Simulation summary

| formula | case | functional | remark | result |
|---|---|---|---|---|
| Mo(CO)6(a) → Mo(CO)5(a) + CO(a) on hydrogen-precovered molybdenum (110) at 4.6 H nm⁻² | 1.75 nm² cell | harmonic transition-state theory on RPBE//rev-vdW-DF2 | may be too fast, as any rise to the separated fragments isn't counted | log10 of the rate constant of the forward reaction in s⁻¹ at 200 °C 12.6; log10 of the rate constant of the forward reaction in s⁻¹ at 300 °C 12.6; log10 of the rate constant of the forward reaction in s⁻¹ at 400 °C 12.6; log10 of the probability of reaction per impinging gas molecule at 300 °C, provided the layer does not block it 0.0 |
| iridium cluster containing 4 atoms, supported on copper(100) | unreacted with the surface | PBEsol | the same calculation in r2SCAN+rVV10 missed its lab check; a larger cell may hold a lower, longer shape | energy of the heaped or upright form less the flat-lying form 1.58 eV |
| vacuum-separated HfO2 (010) slab containing 6 cation layers and constructed from the monoclinic structure (space group P21/c) | in-plane lattice relaxed, with areas as cut, bare | HSE06 on r2SCAN+rVV10 geometries | not checked against measurements; the k-mesh can miss a band edge | ionization energy averaged over both surfaces 9.18 eV; electron affinity averaged over both surfaces 3.62 eV; calculated energy band gap (counting any surface states) 5.6 eV |
| amorphous InGaZnO4 of low density (4.75 g/cm³) | O atom (bonded to 1 In, 1 Ga and 1 Zn; 3.30 Å from the defect) at interstitial H (charge -1; as H on metal; nearest metals In at 1.8 Å, Ga at 2.7 Å, Zn at 2.8 Å, Ga at 3.1 Å and In at 3.3 Å) | HSE06 on r2SCAN geometries | such values missed their lab check; a learned potential made the glass; usually not the lowest form at this charge | oxygen-17 quadrupolar coupling C_Q 5.53 MHz |
| free-standing (110) slab of nonpolar orthorhombic (Pbcn) Hf0.5Zr0.5O2 with 2 cation layers | indexed on a 5.0 × 5.7 × 5.2 Å cell, Hf and Zr in alternate planes, bare | LDA on r2SCAN+rVV10 geometries | not checked against measurements | E(parent bulk) − E(monoclinic P21/c bulk) 194.3 meV per cation |
| amorphous indium gallium zinc oxide with an atomic ratio of In:Ga:Zn = 2:1:2 | In atom (bonded to 4 O; to 5 O without the defect; 2.22 Å from the defect) at an O vacancy (charge 0; the missing O was bonded to 1 In, 1 Ga and 1 Zn; nearest metals Ga at 1.5 Å, Zn at 1.6 Å, In at 2.2 Å, Zn at 3.3 Å and Zn at 3.4 Å) | LAK on r2SCAN geometries | such values missed their lab check, which had only other elements; a learned potential made the glass | quadrupole coupling constant C_Q of ¹¹⁵In 214 MHz |
| clean Ru(0001) | p-toluidine adsorbed, 1.01 nm² cell | r2SCAN+rVV10 | - | d_min(C_molecule–Ru_surface) 2.15 Å; d_min(N_molecule–Ru_surface) 2.22 Å; largest adsorption-induced C–C bond stretch in the molecule 5 %; net Bader charge of the adsorbed molecule -0.34 e |
| amorphous oxide of In and Ga in the atomic ratio 1:1 | In atom (bonded to 6 O; 3.46 Å from the defect) at an O vacancy holding one H (charge -1; as H on metal; the missing O was bonded to 3 In; nearest metals In at 1.6 Å, In at 2.1 Å, Ga at 3.1 Å, In at 3.5 Å and In at 3.6 Å) | r2SCAN | not checked against measurements; a learned potential made the glass; it may ionize in a larger cell; metals trap two of the electrons, and in HSE06 such forms are almost never as stable as charge +1; without the cell's charged background, about 0.2 eV higher per unit of positive charge; with the core hole its sign may differ | initial-state contribution to the In 1s binding energy shift from the average over In atoms in the defect-free film -0.57 eV; In 1s binding energy shift without final-state effects, relative to the same atom in the absence of the defect -0.21 eV |